Y$_{6}$C$_{2}$OSe$_{3}$ [C2/m]
functional: r2SCAN meta-GGA
unscreened plasma energy of free electrons: 3.45 eV
least unscreened plasma energy over polarisations: 2.74 eV
lowest plasmon: 16.57 eV
sunlight absorbed by an opaque piece: 66 %
daylight through a 10 nm film: 55 %
width of hyperbolic range: 0.12 eV

FrBiCl14 [P1]
functional: r²SCAN + spin-orbit coupling
valence spin splitting: 4 meV
valence spin splitting coefficient α: 0.09 eV Å
conduction spin splitting: 34 meV
conduction spin splitting coefficient α: 0.21 eV Å

Ac2CdN2Br2 [C2/m]
functional: r²SCAN+rVV10 shifted to the HSE06 gap
refractive index at 589 nm (at 53° from a): 2.29
refractive index at 589 nm (at 21° from c): 2.32
refractive index at 589 nm (along b): 2.36

Co$_{2}$OF$_{3}$ [Cmcm]
functional: r²SCAN+U
magnetisation: 0.18 T

tetragonal lithium manganese(III) oxide
functional: r²SCAN+U
bulk over shear modulus: 1.56
longitudinal sound speed: 7.06 km/s
transverse sound speed: 4.15 km/s
mean sound speed: 4.60 km/s
Debye temperature: 652 K
minimum lattice thermal conductivity: 1.9 W/(m K)

iridium tetrafluoride [Cmce]
functional: HSE06 hybrid DFT
calculated least direct gap: 1.82 eV

AgCu$_{7}$ [P4/mmm]
functional: r2SCAN meta-GGA
interband ε2 (3 eV): 6.3
interband ε2 (5 eV): 6.5

Ag$_{6}$Ca$_{2}$Ba [P6/mmm]
functional: r2SCAN meta-GGA
field gradient Vzz (Ba): 7.57 ×10²¹ V/m²
field gradient's asymmetry (Ba): 0.00
quadrupole coupling size (Ba): 43.2 MHz
highest NQR line (Ba): 21.6 MHz
field gradient Vzz (Ca): -0.40 ×10²¹ V/m²
field gradient's asymmetry (Ca): 0.00